First-principles data

Calculations on the fragmentation of adsorbed CH3CCH into CH3C and CH adspecies on Si-terminated TiSi2(111), Strukturbericht C54 with harmonic transition-state theory on optB88-vdW//rev-vdW-DF2 (remark: the same calculation in rev-vdW-DF2 missed its lab check on barriers) yield a log10 kf(200 °C) in s⁻¹ of -0.5, a log10 kf(300 °C) in s⁻¹ of 1.9, a log10 kf(400 °C) in s⁻¹ of 3.5, a base-10 logarithm of the per-site reverse rate constant in s⁻¹ at 300 °C and unit coverages of 5.9 and a log10 of the reactive sticking coefficient at 300 °C of 0.0. With r2SCAN, we obtain for an In atom (neighbours O at 2.03, 2.11, 2.12, 2.28 and 2.32 Å; nearest metal Ga at 2.98 Å; 2.58 Å from the defect) at an O vacancy (charge +2; the missing O was bonded to 2 In and 2 Zn; nearest metals In at 2.0 Å, Zn at 2.5 Å, In at 2.6 Å, Zn at 3.1 Å and Zn at 3.3 Å) in amorphous InGaZnO4 of low density (5.53 g/cm³) (remark: such values missed their lab check, which had only other elements; a learned potential made the glass; includes a lasting rearrangement of the glass) a ¹¹⁵In quadrupolar coupling constant C_Q of 453 MHz and a quadrupole asymmetry parameter η of 0.07.